Q: What does r2SCAN give for Sc5AuAg4 (No. 123)?
A: The elastic constant C33 is 123.6 GPa, the elastic constant C44 is 49.34 GPa, the Poisson's ratio (Voigt–Reuss–Hill average) is 0.338, the polycrystalline longitudinal sound velocity is 4.392 km/s, the polycrystalline transverse sound velocity is 2.171 km/s and the Θ_D (elastic) is 268.1 K.

Task: estimate the HSE06 result for Na2TiWN4 (No. 82).
Answer: elastic constant C33 99.66 GPa, elastic constant C44 49.94 GPa, Poisson's ratio (Voigt–Reuss–Hill average) 0.272, polycrystalline longitudinal sound velocity 5.191 km/s, polycrystalline transverse sound velocity 2.904 km/s and Θ_D (elastic) 392.4 K

Task: estimate the vdW-DF result for Li2HfBr6 (P-31m).
Answer: elastic constant C33 20.04 GPa, elastic constant C44 3.37 GPa and Poisson's ratio (Voigt–Reuss–Hill average) 0.268

Task: estimate the HSE06 result for Ca3AsBrCl2 (No. 123) (lattice parameters set to Ca3PBrCl2 values).
Answer: elastic constant C33 108.5 GPa, elastic constant C44 20.71 GPa, Poisson's ratio (Voigt–Reuss–Hill average) 0.240, polycrystalline longitudinal sound velocity 5.212 km/s, polycrystalline transverse sound velocity 3.049 km/s and Θ_D (elastic) 334.0 K

Q: What does r2SCAN give for Ba2GeTe3 (No. 164)?
A: The elastic constant C33 is 59.37 GPa, the elastic constant C44 is 30.97 GPa, the Poisson's ratio (Voigt–Reuss–Hill average) is 0.272, the polycrystalline longitudinal sound velocity is 3.487 km/s, the polycrystalline transverse sound velocity is 1.952 km/s and the Θ_D (elastic) is 192.3 K.

Task: estimate the r2SCAN result for LaLiCdAs2 (No. 156).
Answer: elastic constant C33 108.0 GPa, elastic constant C44 38.18 GPa, Poisson's ratio (Voigt–Reuss–Hill average) 0.237, polycrystalline longitudinal sound velocity 4.445 km/s, polycrystalline transverse sound velocity 2.609 km/s and Θ_D (elastic) 298.3 K

Task: estimate the PBEsol result for CaCuBi (No. 129).
Answer: elastic constant C33 81.75 GPa, elastic constant C44 19.64 GPa, Poisson's ratio (Voigt–Reuss–Hill average) 0.293, polycrystalline longitudinal sound velocity 3.345 km/s, polycrystalline transverse sound velocity 1.809 km/s and Θ_D (elastic) 209.5 K

Task: estimate the PBEsol result for zinc metagermanate (No. 155).
Answer: elastic constant C33 332.6 GPa, elastic constant C44 68.48 GPa, Poisson's ratio (Voigt–Reuss–Hill average) 0.339, polycrystalline longitudinal sound velocity 6.856 km/s, polycrystalline transverse sound velocity 3.387 km/s and Θ_D (elastic) 528.5 K

Task: estimate the r2SCAN result for ZrPd8 (No. 139).
Answer: elastic constant C33 222.7 GPa, elastic constant C44 87.78 GPa, Poisson's ratio (Voigt–Reuss–Hill average) 0.355, polycrystalline longitudinal sound velocity 4.797 km/s, polycrystalline transverse sound velocity 2.277 km/s and Θ_D (elastic) 306.4 K

Task: estimate the HSE06 result for Rb2SnH5F (No. 107).
Answer: elastic constant C33 20.34 GPa, elastic constant C44 6.39 GPa, Poisson's ratio (Voigt–Reuss–Hill average) 0.303, polycrystalline longitudinal sound velocity 2.640 km/s, polycrystalline transverse sound velocity 1.402 km/s and Θ_D (elastic) 178.0 K

Q: What does rVV10 give for Pt2Se3 (R-3m)?
A: The elastic constant C33 is 78.30 GPa, the elastic constant C44 is 33.67 GPa and the Poisson's ratio (Voigt–Reuss–Hill average) is 0.328.

Task: estimate the r2SCAN result for Zr3MoC4 (No. 166).
Answer: elastic constant C33 486.9 GPa, elastic constant C44 195.1 GPa, Poisson's ratio (Voigt–Reuss–Hill average) 0.213, polycrystalline longitudinal sound velocity 8.428 km/s, polycrystalline transverse sound velocity 5.091 km/s and Θ_D (elastic) 726.3 K

Q: What does PBEsol give for Mg4Sb2N (No. 139) (lattice parameters set to Mg4Bi2N values)?
A: The elastic constant C33 is 87.27 GPa, the elastic constant C44 is 11.99 GPa, the Poisson's ratio (Voigt–Reuss–Hill average) is 0.330, the polycrystalline longitudinal sound velocity is 4.368 km/s, the polycrystalline transverse sound velocity is 2.203 km/s and the Θ_D (elastic) is 270.1 K.

Q: What does r²SCAN+D3(BJ) give for Hf2S3Te (No. 156)?
A: The elastic constant C33 is 35.60 GPa, the elastic constant C44 is 9.56 GPa and the Poisson's ratio (Voigt–Reuss–Hill average) is 0.221.

Task: estimate the r²SCAN+D3(BJ) result for Sr2TeCl2 (No. 164).
Answer: elastic constant C33 52.86 GPa, elastic constant C44 26.83 GPa, Poisson's ratio (Voigt–Reuss–Hill average) 0.292, polycrystalline longitudinal sound velocity 3.985 km/s, polycrystalline transverse sound velocity 2.162 km/s and Θ_D (elastic) 227.0 K

Q: What does PBEsol give for Sc3Ir2Ag3 (P-62m)?
A: The elastic constant C33 is 150.7 GPa, the elastic constant C44 is 50.53 GPa, the Poisson's ratio (Voigt–Reuss–Hill average) is 0.328, the polycrystalline longitudinal sound velocity is 4.311 km/s, the polycrystalline transverse sound velocity is 2.182 km/s and the Θ_D (elastic) is 278.6 K.

Task: estimate the PBEsol+D3 result for CsNa2As (No. 166).
Answer: elastic constant C33 14.26 GPa, elastic constant C44 8.73 GPa, Poisson's ratio (Voigt–Reuss–Hill average) 0.178, polycrystalline longitudinal sound velocity 2.997 km/s, polycrystalline transverse sound velocity 1.876 km/s and Θ_D (elastic) 194.6 K

Q: What does rVV10 give for germanium disulfide (No. 137)?
A: The elastic constant C33 is 32.15 GPa, the elastic constant C44 is 11.23 GPa and the Poisson's ratio (Voigt–Reuss–Hill average) is 0.286.

Q: What does HSE06+D3 give for hexaiododisilane (No. 148)?
A: The elastic constant C33 is 9.02 GPa, the elastic constant C44 is 1.51 GPa and the Poisson's ratio (Voigt–Reuss–Hill average) is 0.256.

Q: What does r2SCAN give for Ni2PtAl3 (No. 156)?
A: The elastic constant C33 is 341.9 GPa, the elastic constant C44 is 63.51 GPa, the Poisson's ratio (Voigt–Reuss–Hill average) is 0.313, the polycrystalline longitudinal sound velocity is 5.527 km/s, the polycrystalline transverse sound velocity is 2.882 km/s and the Θ_D (elastic) is 404.2 K.

Task: estimate the r2SCAN result for AgNa2Cl3 (No. 164) (lattice parameters set to KNa2Cl3 values).
Answer: elastic constant C33 33.24 GPa, elastic constant C44 3.35 GPa, Poisson's ratio (Voigt–Reuss–Hill average) 0.389, polycrystalline longitudinal sound velocity 2.831 km/s, polycrystalline transverse sound velocity 1.209 km/s and Θ_D (elastic) 139.7 K

Task: estimate the PBEsol result for BaAs (No. 187).
Answer: elastic constant C33 52.58 GPa, elastic constant C44 16.93 GPa, Poisson's ratio (Voigt–Reuss–Hill average) 0.298, polycrystalline longitudinal sound velocity 3.372 km/s, polycrystalline transverse sound velocity 1.807 km/s and Θ_D (elastic) 184.0 K

Q: What does HSE06 give for Sc3O (No. 193)?
A: The elastic constant C33 is 211.2 GPa, the elastic constant C44 is 61.27 GPa, the Poisson's ratio (Voigt–Reuss–Hill average) is 0.231, the polycrystalline longitudinal sound velocity is 6.938 km/s, the polycrystalline transverse sound velocity is 4.105 km/s and the Θ_D (elastic) is 513.8 K.

Q: What does HSE06 give for Nb3RuMo4 (P4/mmm)?
A: The elastic constant C33 is 408.6 GPa, the elastic constant C44 is 63.55 GPa, the Poisson's ratio (Voigt–Reuss–Hill average) is 0.358, the polycrystalline longitudinal sound velocity is 6.000 km/s, the polycrystalline transverse sound velocity is 2.823 km/s and the Θ_D (elastic) is 375.4 K.

Task: estimate the PBEsol result for HfVSb (No. 139).
Answer: elastic constant C33 260.1 GPa, elastic constant C44 29.75 GPa, Poisson's ratio (Voigt–Reuss–Hill average) 0.351, polycrystalline longitudinal sound velocity 4.348 km/s, polycrystalline transverse sound velocity 2.083 km/s and Θ_D (elastic) 262.7 K

Task: estimate the r2SCAN result for Sc2CoIn8 (No. 123).
Answer: elastic constant C33 123.4 GPa, elastic constant C44 26.39 GPa, Poisson's ratio (Voigt–Reuss–Hill average) 0.309, polycrystalline longitudinal sound velocity 3.941 km/s, polycrystalline transverse sound velocity 2.072 km/s and Θ_D (elastic) 247.9 K

Task: estimate the r2SCAN result for Sr2PtAuZn12 (No. 139).
Answer: elastic constant C33 86.29 GPa, elastic constant C44 4.41 GPa and Poisson's ratio (Voigt–Reuss–Hill average) 0.424

Q: What does PBEsol give for Y2TiIr3 (P4/mmm)?
A: The elastic constant C33 is 287.5 GPa, the elastic constant C44 is 60.04 GPa, the Poisson's ratio (Voigt–Reuss–Hill average) is 0.330, the polycrystalline longitudinal sound velocity is 4.457 km/s, the polycrystalline transverse sound velocity is 2.244 km/s and the Θ_D (elastic) is 287.6 K.

Q: What does HSE06 give for Ta4Ru (No. 87)?
A: The elastic constant C33 is 362.5 GPa, the elastic constant C44 is 94.52 GPa, the Poisson's ratio (Voigt–Reuss–Hill average) is 0.334, the polycrystalline longitudinal sound velocity is 4.678 km/s, the polycrystalline transverse sound velocity is 2.337 km/s and the Θ_D (elastic) is 303.5 K.

Q: What does PBEsol give for Nb2Au4Cd3 (No. 164) (lattice parameters set to Zr2Au4Cd3 values)?
A: The elastic constant C33 is 138.5 GPa, the elastic constant C44 is 26.09 GPa, the Poisson's ratio (Voigt–Reuss–Hill average) is 0.380, the polycrystalline longitudinal sound velocity is 3.355 km/s, the polycrystalline transverse sound velocity is 1.476 km/s and the Θ_D (elastic) is 186.5 K.

Task: estimate the HSE06 result for InScB2N4 (I-42m).
Answer: elastic constant C33 490.9 GPa, elastic constant C44 30.68 GPa, Poisson's ratio (Voigt–Reuss–Hill average) 0.363, polycrystalline longitudinal sound velocity 7.887 km/s, polycrystalline transverse sound velocity 3.658 km/s and Θ_D (elastic) 575.9 K

Q: What does r2SCAN give for Sr5PbSe6 (No. 162) (lattice parameters set to Sr5PbTe6 values)?
A: The elastic constant C33 is 60.69 GPa, the elastic constant C44 is 10.41 GPa, the Poisson's ratio (Voigt–Reuss–Hill average) is 0.152, the polycrystalline longitudinal sound velocity is 3.035 km/s, the polycrystalline transverse sound velocity is 1.944 km/s and the Θ_D (elastic) is 189.4 K.